Crystal & Symmetry & System & Theory & Remark & Surface energy γ [J/m^2] \\
\hline
orthorhombic Ba$_4$MgGe$_2$N$_6$ (011) surface & Fddd & - & r2SCAN meta-GGA & - & 0.6 \\
tetragonal ZnAl$_2$GeSb$_4$ (001) surface & I$\bar{4}$2m & - & r2SCAN meta-GGA & may be polar & 0.7 \\
La2RuN3 & C2/c & (011) surface & r²SCAN+rVV10 & - & 1.3 \\
cubic SrLa$_3$Te$_4$ (100) surface & Pm$\bar{3}$m & - & r2SCAN meta-GGA & - & 0.4 \\